Task: estimate the PBE+SOC result for Hf1 Pt1 Si2 (space group Pmmm) (on the lattice of TiPtSi2).
Answer: electronic density of states near the Fermi level (within about 0.2 eV) 0.436 states/eV per atom and average vF 5.647 10⁵ m/s

Q: What does DFT-PBEsol give for C1 Fe2 Zr1 (space group Fm3̄m) (remark: doubtful)?
A: The electronic density of states near the Fermi level (within about 0.2 eV) is 0.110 states/eV per atom.

Q: What does DFT-PBEsol give for Co4 Cr1 Fe1 Ge2 (space group R3̄m) (-1% biaxial strain in the (0001) plane) (remark: doubtful: the average over energy may be far from the value at the Fermi level itself, and can even change the other way)?
A: The electronic density of states near the Fermi level (within about 0.2 eV) is 0.566 states/eV per atom and the spin polarisation of the electronic states near the Fermi level is 19.89 %.

Task: estimate the SCAN result for Li1 Nb1 (space group Pm3̄m).
Answer: electronic density of states near the Fermi level (within about 0.2 eV) 0.608 states/eV per atom and average vF 4.964 10⁵ m/s

Q: What does DFT-PBEsol give for manganese disulfide (MnS₂) (space group Pnnm) (+1.5% uniaxial strain along [100], other dimensions held) (remark: doubtful)?
A: The electronic density of states near the Fermi level (within about 0.2 eV) is 0.274 states/eV per atom.

Task: estimate the DFT-PBEsol result for Mo2 Ti1 (space group Fmmm) (+1% biaxial strain in the (010) plane).
Answer: electronic density of states near the Fermi level (within about 0.2 eV) 1.058 states/eV per atom, average vF 4.557 10⁵ m/s, strain energy Es 2.828 meV atom⁻¹ and mean biaxial stress (tension positive) 3.196 GPa

Task: estimate the PBEsol+D3(BJ) result for Se (space group C2/m) (at 6 GPa) (remark: doubtful).
Answer: electronic density of states near the Fermi level (within about 0.2 eV) 0.117 states/eV per atom

Task: estimate the DFT-PBEsol result for BaSi2 (space group P6/mmm) (+1% uniaxial strain along [1-100], other dimensions held).
Answer: electronic density of states near the Fermi level (within about 0.2 eV) 0.582 states/eV per atom, strain energy Es 0.702 meV atom⁻¹ and longitudinal stress in uniaxial tension (+) or compression (−) 0.602 GPa

Q: What does DFT-PBE give for Fe5Co4Ni (space group Cmmm) (+2.4% biaxial strain in the (001) plane)?
A: The electronic density of states near the Fermi level (within about 0.2 eV) is 0.944 states/eV per atom, the spin polarisation of the electronic states near the Fermi level is -71.08 % and the maximum local spin moment is 2.768 Bohr magnetons.

Q: What does DFT-PBEsol give for Hf2 Si4 Ti1 V1 (space group Pm) (on the lattice of Hf2ZrTiSi4)?
A: The electronic density of states near the Fermi level (within about 0.2 eV) is 0.526 states/eV per atom.

Task: estimate the RPBE+D3 result for Ag2 I3 (space group R3̄c) (at 4.5 GPa).
Answer: electronic density of states near the Fermi level (within about 0.2 eV) 0.915 states/eV per atom

Task: estimate the RPBE result for D019 MoRh₃ (space group P6₃/mmc).
Answer: electronic density of states near the Fermi level (within about 0.2 eV) 0.848 states/eV per atom

Task: estimate the DFT (LDA) result for In1 Pd2 Sb1 (space group Pmma).
Answer: electronic density of states near the Fermi level (within about 0.2 eV) 0.402 states/eV per atom

Q: What does DFT-PBE give for Co3 Fe4 Pd1 (space group Im3̄m) (+3% uniaxial strain along [111])?
A: The electronic density of states near the Fermi level (within about 0.2 eV) is 0.990 states/eV per atom, the spin polarisation of the electronic states near the Fermi level is -70.66 % and the maximum local spin moment is 2.789 Bohr magnetons.

Task: estimate the DFT-PBE result for a 2D form of S1 Se1 Ti1 (+2.4% biaxial strain in its plane).
Answer: electronic density of states near the Fermi level (within about 0.2 eV) 0.151 states/eV per atom, strain energy Es 9.726 meV atom⁻¹ and average in-plane stress (tensile positive) 1.853 N/m

Q: What does DFT-PBEsol give for As1 Mg1 P1 Pb1 (space group R3m) (on the lattice of MgGePAs)?
A: The electronic density of states near the Fermi level (within about 0.2 eV) is 0.169 states/eV per atom and the average vF is 3.706 10⁵ m/s.